First-principles data

[r²SCAN] low-density a-InGaZnO4 model with ρ = 5.53 g·cm⁻³, O atom (bonded to 2 In and 1 Ga; 3.48 Å from the defect) at interstitial H (charge -1; as H on metal; nearest metals In at 1.8 Å, In at 2.0 Å, In at 3.3 Å, Zn at 3.4 Å and Ga at 3.4 Å) (remark: not checked against measurements; a learned potential made the glass; usually not the lowest form at this charge; without the cell's charged background, about 0.2 eV higher per unit of positive charge; with the core hole its sign may differ): initial-state O 1s binding-energy shift (relative to its element's mean in the defect-free film) = -0.27 eV, initial-state O 1s binding-energy shift (relative to the same atom without the defect) = -0.01 eV